{"compound": "Np", "space_group": "P4/nmm", "system": "+2% biaxial strain in the (001) plane", "method": "CHGNet 0.3.0 (machine-learned potential)", "remark": "doubtful: it relaxed to a cell whose proportions differ from the given one's by over 8%", "energy relative to the unstrained cell [meV/atom]": 6.029, "mean in-plane stress, positive in tension [GPa]": 2.182}
{"compound": "hafnium niobium oxide (Hf3NbO8)", "space_group": "Cmmm", "system": "+1% uniaxial strain along [001]", "method": "PBEsol", "energy relative to the unstrained cell [meV/atom]": 0.648, "uniaxial stress, positive in tension [GPa]": 2.119}
{"compound": "Ti-Sn compound Ti2Sn", "space_group": "P63/mmc", "system": "-1.5% uniaxial strain along [11-20]", "method": "PET-MAD-S 1.6 (machine-learned potential)", "energy relative to the unstrained cell [meV/atom]": 2.160, "uniaxial stress, positive in tension [GPa]": -2.476}
{"compound": "CuGaSi2O6", "space_group": "R3", "system": "+2% biaxial strain in the (0001) plane", "method": "r2SCAN", "energy relative to the unstrained cell [meV/atom]": 11.50, "mean in-plane stress, positive in tension [GPa]": 10.50}
{"compound": "silver gold mercury sulfide (AgAu3Hg4S4)", "space_group": "P-1", "system": "+3% biaxial strain in the (100) plane, other dimensions held", "method": "r2SCAN", "energy relative to the unstrained cell [meV/atom]": 9.392, "mean in-plane stress, positive in tension [GPa]": 1.888}
{"compound": "cesium platinum oxide (Cs4PtO4)", "space_group": "C2/m", "system": "+3% biaxial strain in the (001) plane", "method": "SevenNet-0 (machine-learned potential)", "energy relative to the unstrained cell [meV/atom]": 6.864, "mean in-plane stress, positive in tension [GPa]": 1.293}
{"compound": "Ca3Ti2O7", "space_group": "Cmc21", "system": "+1.5% biaxial strain in the (001) plane", "method": "PBEsol", "energy relative to the unstrained cell [meV/atom]": 4.188, "mean in-plane stress, positive in tension [GPa]": 3.804}
{"compound": "NiB4", "space_group": "R-3m", "system": "-1.6% biaxial strain in the (0001) plane", "method": "PET-OMat-S (machine-learned potential)", "energy relative to the unstrained cell [meV/atom]": 4.587, "mean in-plane stress, positive in tension [GPa]": -6.700}
{"compound": "V-Fe compound V3Fe4", "space_group": "I4/mmm", "system": "+1% biaxial strain in the (001) plane", "method": "PET-OMat-S (machine-learned potential)", "energy relative to the unstrained cell [meV/atom]": 2.257, "mean in-plane stress, positive in tension [GPa]": 2.959}
{"compound": "barium strontium titanium oxide (BaSr2Ti3O9)", "space_group": "P4/mmm", "system": "-0.5% biaxial strain in the (100) plane", "method": "PBEsol", "energy relative to the unstrained cell [meV/atom]": 0.830, "mean in-plane stress, positive in tension [GPa]": -1.930}
{"compound": "rhombohedral perovskite LaCrO3", "system": "+1.5% biaxial strain in the (10-10) plane", "method": "CHGNet 0.3.0 (machine-learned potential)", "energy relative to the unstrained cell [meV/atom]": 0.564, "mean in-plane stress, positive in tension [GPa]": 1.437}
{"compound": "palladium gallium tin germanide (Pd8Ga6SnGe)", "space_group": "R3", "system": "-0.5% biaxial strain in the (0001) plane", "method": "PET-OMAD-S (machine-learned potential)", "energy relative to the unstrained cell [meV/atom]": 0.410, "mean in-plane stress, positive in tension [GPa]": -0.904}
{"compound": "hafnium zirconium oxide (Hf3ZrO8)", "space_group": "Amm2", "system": "+1% biaxial strain in the (001) plane", "method": "r2SCAN", "energy relative to the unstrained cell [meV/atom]": 4.114, "mean in-plane stress, positive in tension [GPa]": 5.836}
{"compound": "ZnSiO3", "space_group": "Ibam", "system": "+1% uniaxial strain along [001]", "method": "PBEsol", "energy relative to the unstrained cell [meV/atom]": 0.784, "uniaxial stress, positive in tension [GPa]": 1.796}
{"compound": "Ta-Nb compound Ta2Nb5", "space_group": "I4/mmm", "system": "+1% biaxial strain in the (001) plane", "method": "PET-MAD-S 1.6 (machine-learned potential)", "energy relative to the unstrained cell [meV/atom]": 1.214, "mean in-plane stress, positive in tension [GPa]": 1.069}
{"compound": "C18H14N2S4", "space_group": "P21/c", "system": "-1% biaxial strain in the (100) plane", "method": "r²SCAN+D4", "energy relative to the unstrained cell [meV/atom]": 0.167, "mean in-plane stress, positive in tension [GPa]": -0.271}
{"compound": "In-Sn compound In2Sn7", "space_group": "P-31m", "system": "-0.5% biaxial strain in the (0001) plane", "method": "r2SCAN", "remark": "doubtful", "energy relative to the unstrained cell [meV/atom]": 0.343}
{"compound": "barium lead titanium oxide (Ba2PbTiO6)", "space_group": "Fm-3m", "system": "+1% biaxial strain in the (001) plane", "method": "PET-OMAD-S (machine-learned potential)", "energy relative to the unstrained cell [meV/atom]": 2.287, "mean in-plane stress, positive in tension [GPa]": 2.598}
{"compound": "Zn-Pr-Bi compound Zn3PrBi2", "space_group": "P-3m1", "system": "+1.2% biaxial strain in the (0001) plane", "method": "PET-OMat-S (machine-learned potential)", "energy relative to the unstrained cell [meV/atom]": 1.306, "mean in-plane stress, positive in tension [GPa]": 0.684}
{"compound": "Cu-Pt-Ni-Al compound CuPtNi2Al2", "space_group": "Amm2", "system": "+1.6% uniaxial strain along [001], other dimensions held", "method": "PET-OMat-S (machine-learned potential)", "energy relative to the unstrained cell [meV/atom]": 2.079, "uniaxial stress, positive in tension [GPa]": 3.247}
{"compound": "anti-rutile Ti2N", "system": "-2.4% biaxial strain in the (100) plane", "method": "rVV10", "energy relative to the unstrained cell [meV/atom]": 12.70, "mean in-plane stress, positive in tension [GPa]": -6.862}
{"compound": "perovskite TlMnF3", "system": "+2% uniaxial strain along [001]", "method": "MACE-MPA-0 (machine-learned potential)", "energy relative to the unstrained cell [meV/atom]": 1.320, "uniaxial stress, positive in tension [GPa]": 1.287}
{"compound": "Fe2AlB2 MAB phase", "system": "+1.6% biaxial strain in the (001) plane", "method": "CHGNet 0.3.0 (machine-learned potential)", "energy relative to the unstrained cell [meV/atom]": 3.123, "mean in-plane stress, positive in tension [GPa]": 3.287}
{"compound": "Ni7Si", "space_group": "Fm-3m", "system": "+2.4% uniaxial strain along [111]", "method": "SevenNet-l3i5 (machine-learned potential)", "energy relative to the unstrained cell [meV/atom]": 5.080, "uniaxial stress, positive in tension [GPa]": 6.269}